Computed values

With PW91, we obtain for TaW<sub>5</sub> (Cmmm, #65) a density of states within about 0.2 eV of the Fermi level of 0.422 states/eV per atom.